First-principles data

Pca21 ZrO2 with S replacing 1.56% of the anions, σ = 0, Zr32O63S supercell by r2SCAN+rVV10 → average Bader charge per Zr atom 2.68 e, average Bader charge per O atom -1.34 e, average Bader charge per S atom -1.13 e
antipolar orthorhombic (Pbca) ZrO2 with S on 6.25% of the anion sites, stress-free, Zr32O60S4 cell by r2SCAN+rVV10 → average Bader charge per Zr atom 2.65 e, average Bader charge per O atom -1.34 e, average Bader charge per S atom -1.13 e